DFT results

DFT (PBE) predicts that monoclinic Li2HgPd2O4 (C2/m, monoclinic) has a magnetic moment of 0.00 μB/atom.
r2SCAN meta-GGA predicts that cubic Fe4Co3Al (Im-3m, cubic) has a magnetic moment of 2.12 μB/atom.